Calculated properties

Task: estimate the r2SCAN result for the W-H pair (W on Cu's site and interstitial H) in Cu (space group Fm-3m) (108-site supercell) (remark: not checked against measurements).
Answer: E_bind for the most energetically favourable geometry found (positive if bound) 0.142 eV

Task: estimate the PBEsol on rescaled r2SCAN geometries result for the Ti_Al + H_i defect complex in Al (space group Fm-3m) (supercell of 108 sites, pair distance 1.80 Å, 3 shared host neighbours, H with 3 neighbouring Al) (remark: not checked against measurements; takes r2SCAN's k-mesh correction, which is too large for this functional).
Answer: binding energy E_b (positive values indicate an attractive interaction) 0.241 eV